{"formula": "Cr4CN3", "sg": "Cmmm", "xc": "DFT-PBE", "electronic density of states near the Fermi level (within about 0.2 eV) [states/eV per atom]": 0.742, "near-EF spin polarization [%]": 39.79, "largest on-site spin moment [Bohr magnetons]": 1.794}
{"formula": "ordered Ti0.5Zr0.5S2", "sg": "P-6m2", "case": "lattice fixed to that of TiMoS4", "xc": "PBE+rVV10L", "remark": "doubtful", "electronic density of states near the Fermi level (within about 0.2 eV) [states/eV per atom]": 0.190}
{"formula": "Ba2NbO6Zr", "sg": "P4/mmm", "case": "initially P4mm", "xc": "DFT-r2SCAN", "electronic density of states near the Fermi level (within about 0.2 eV) [states/eV per atom]": 0.234, "total energy with respect to the P4/mmm structure [meV atom⁻¹]": 0.00}
{"formula": "Al2CuNi2Pt", "sg": "P-4m2", "xc": "DFT-r2SCAN", "electronic density of states near the Fermi level (within about 0.2 eV) [states/eV per atom]": 0.589}